1. D022 Pd3Ta, ε_biax = -1.5% in the (001) plane: revTPSS density of states N(E) averaged over approximately E_F ± 0.2 eV 0.342 states/eV per atom, ⟨v_F⟩ 5.450 10⁵ m/s, E_strain 8.149 meV/atom, average in-plane stress (σ_xx + σ_yy)/2 (tensile > 0) -5.871 GPa
2. Zn3Co4Fe in No. 123: DFT-PBEsol density of states N(E) averaged over approximately E_F ± 0.2 eV 1.016 states/eV per atom, degree of spin polarisation around E_F -66.26 %, Hill-averaged shear modulus G_H 82.87 GPa, modulus of elasticity (Hill average) 217.3 GPa, c11 243.0 GPa, c12 168.8 GPa
3. NiV2Te4 in C2/m: HSE12 density of states N(E) averaged over approximately E_F ± 0.2 eV 0.304 states/eV per atom
4. CdNbPt2 in P4/mmm: DFT-HSE06 density of states N(E) averaged over approximately E_F ± 0.2 eV 0.291 states/eV per atom, Hill-averaged shear modulus G_H 84.95 GPa, modulus of elasticity (Hill average) 221.1 GPa, c11 336.8 GPa, c12 90.18 GPa, c13 133.0 GPa
5. NiRuSc2 in No. 123: DFT-HSE06 density of states N(E) averaged over approximately E_F ± 0.2 eV 0.264 states/eV per atom, Hill-averaged shear modulus G_H 67.38 GPa, modulus of elasticity (Hill average) 172.4 GPa, c11 257.1 GPa, c12 78.45 GPa, c13 65.60 GPa
6. platinum digermanide (PtGe2) in No. 58: DFT (LDA) density of states N(E) averaged over approximately E_F ± 0.2 eV 0.366 states/eV per atom
7. PdCoAs in No. 216, keeping the RuPdAs lattice: PBEsol+SOC density of states N(E) averaged over approximately E_F ± 0.2 eV 0.866 states/eV per atom, maximum atom-resolved spin moment 0.148 μ_B, magnitude of the largest atomic orbital magnetic moment 0.007 μ_B
8. Fe4Y2Si3Ge in No. 38, ε_biax = +2.4% in the (001) plane: MS1 density of states N(E) averaged over approximately E_F ± 0.2 eV 0.666 states/eV per atom